DFT results

At the HSE06 level, Sc at a substitutional site in diamond cubic silicon (global-minimum configuration found for each charge state) (remark: a charge isn't stable at this strain) shows an Ev-referenced +1/0 charge-state transition energy at +2% biaxial strain in the (001) plane, most favourable orientation of -0.058 eV. According to HSE06, a P interstitial in ZB indium phosphide (global-minimum configuration found for each charge state) (remark: it may have changed its form) has an Ev-referenced 0/-1 charge-state transition energy at +2% biaxial strain in the (001) plane, most favourable orientation of 1.087 eV. At the HSE06 level, Cr on Si's site in 3C-SiC (F-43m) (in its lowest form at each charge) (remark: a charge isn't stable at this strain; not checked against measurements) shows an Ev-referenced +1/0 charge-state transition energy at +2% biaxial strain in the (001) plane, most favourable orientation of -0.060 eV.